dinickel silicide [I4/mmm] / r²SCAN / magnetization M 0.0 μ_B/atom
Ba2ZnTeO6 [C2/m] / r²SCAN / magnetization M 0.0 μ_B/atom
Zn3Mg2SeS4 [I-4m2] / r²SCAN+rVV10 / magnetization M 0.0 μ_B/atom
BaScF5 [C2/c] / r²SCAN / magnetization M 0.0 μ_B/atom
Zr3Co8Cu intermetallic [R3m] / r²SCAN / magnetization M 0.8 μ_B/atom
Lu2CBi [P63/mmc] / r²SCAN / magnetization M 0.0 μ_B/atom
Re2Fe7 intermetallic [P-3m1] / r²SCAN / magnetization M 1.8 μ_B/atom
barium antimonate [P-31m] / HSE06 / magnetization M 0.0 μ_B/atom
CaGa2Sb2 [R-3m] / r²SCAN / magnetization M 0.0 μ_B/atom
BaPt5As (barium platinum arsenide) [P4/mmm] / r²SCAN / magnetization M 0.0 μ_B/atom
RaCu intermetallic [P63/mmc] / r²SCAN+rVV10 / magnetization M 0.0 μ_B/atom
Fe2Pt3Al [C2/m] / r²SCAN / magnetization M 1.2 μ_B/atom